{"compound": "AgInSn2", "space_group": "P4/mmm", "method": "PBEsol", "lowest q = 0 optical phonon frequency ν_opt (minus sign if imaginary) [cm⁻¹]": 39.97}
{"compound": "NbVAu8", "space_group": "Cmmm", "method": "r²SCAN", "magnetization M [μB per atom]": 0.11}
{"compound": "SrBi2HfO6", "space_group": "R3", "method": "MACE-MPA-0 (machine-learned potential)", "remark": "without LO-TO splitting", "top zone-centre optical mode [cm⁻¹]": 586}
{"compound": "SrTiV2O8", "space_group": "P-3m1", "method": "r2SCAN+D3(BJ)", "remark": "doubtful", "harmonic average of the effective mass of holes over crystal directions [m_e]": 2.067}
{"compound": "MgNi2In", "space_group": "P4/mmm", "method": "PBEsol", "bulk elastic modulus [GPa]": 121}
{"compound": "MgHfIrGa", "space_group": "F-43m", "method": "PBEsol", "remark": "without LO-TO splitting", "top zone-centre optical mode [cm⁻¹]": 283}
{"compound": "Zr3PtCu2Zn3", "space_group": "P-62m", "method": "HSE06", "calculated Eg [eV]": 0.00}
{"compound": "HfZr2NbN4", "space_group": "Pmmm", "method": "SevenNet-0 (machine-learned potential)", "bulk elastic modulus [GPa]": 282}
{"compound": "Ba3Lu2Se6", "space_group": "I4/mmm", "method": "MACE-MPA-0 (machine-learned potential)", "Voigt–Reuss–Hill shear modulus [GPa]": 10.48, "Hill-averaged Young's modulus [GPa]": 28.99, "c11 [GPa]": 55.09, "c12 [GPa]": 46.36, "c13 [GPa]": 23.47, "c33 [GPa]": 72.97}
{"compound": "Bi2InSe4Cl", "space_group": "C2/m", "method": "r²SCAN", "remark": "doubtful: it relaxed to a cell whose proportions differ from the given one's by over 8%", "static dielectric constant ε0": 40.8}
{"compound": "ordered YSb0.2As0.8", "space_group": "Immm", "method": "PBEsol", "remark": "without LO-TO splitting", "top zone-centre optical mode [cm⁻¹]": 226}
{"compound": "Mg2B", "space_group": "P-3m1", "method": "PBEsol", "basal-plane ρλ [10⁻¹⁶ Ω m²]": 11.18, "c-axis resistivity–mean free path product [10⁻¹⁶ Ω m²]": 15.21, "Poisson's ratio (Voigt–Reuss–Hill average)": 0.250, "longitudinal sound velocity vl (polycrystalline) [km s⁻¹]": 7.547, "transverse wave speed cT in a polycrystalline solid [km s⁻¹]": 4.358, "elastic Debye temperature θD [K]": 574.8}
{"compound": "ScRu3C", "space_group": "Pm-3m", "method": "r²SCAN", "density of electronic states g(E) within roughly 0.2 eV on either side of the Fermi level [states/eV per atom]": 0.578, "Drude plasma energy ħω_p averaged over directions [eV]": 4.370, "orientation-averaged ρλ product [10⁻¹⁶ Ω m²]": 13.09}
{"compound": "MgCd3Se2Te2", "space_group": "Amm2", "method": "LDA", "harmonic average of the effective mass of holes over crystal directions [m_e]": 0.182}
{"compound": "Ti3TaAl4", "space_group": "C2/m", "method": "EAM (force field)", "average volume per atom [Å³ per atom]": 17.4}
{"compound": "TaFeNiAl", "space_group": "F-43m", "method": "PBEsol+DMFT", "largest paramagnetic-state d-shell local moment at long times [Bohr magnetons]": 0.658, "largest instantaneous d-shell moment m_inst [Bohr magnetons]": 1.782, "quasiparticle mass enhancement": 1.687}
{"compound": "RhCu2In", "space_group": "P4/mmm", "method": "r²SCAN", "remark": "without LO-TO splitting", "top zone-centre optical mode [cm⁻¹]": 225}
{"compound": "Pb3Se4", "space_group": "Pbam", "method": "LDA", "Voigt–Reuss–Hill shear modulus [GPa]": 18.32, "Hill-averaged Young's modulus [GPa]": 45.47, "Poisson's ratio (Voigt–Reuss–Hill average)": 0.241, "longitudinal sound velocity vl (polycrystalline) [km s⁻¹]": 2.560, "transverse wave speed cT in a polycrystalline solid [km s⁻¹]": 1.495, "elastic Debye temperature θD [K]": 164.3}
{"compound": "α-PbBiVO5", "method": "r2SCANh", "calculated Eg [eV]": 3.82}
{"compound": "TiAlN2", "space_group": "P4/mmm", "method": "MEAM (force field)", "mixing energy relative to AlN and TiN in the Fm-3m structure [meV per atom]": 109.8}
{"compound": "Sc2Ge", "space_group": "P4/nmm", "method": "PBEsol", "ΔEf [eV/atom]": -0.73}
{"compound": "ZnBi2TiO6", "space_group": "R3", "method": "revPBE0", "calculated smallest direct gap [eV]": 4.918}
{"compound": "HfH2SeS", "space_group": "C2/m", "method": "HSE06+D3(BJ)", "calculated Eg [eV]": 1.28}
{"compound": "Ti3NbC2", "space_group": "R-3m", "method": "HSEsol+SOC", "calculated Eg [eV]": 0.00}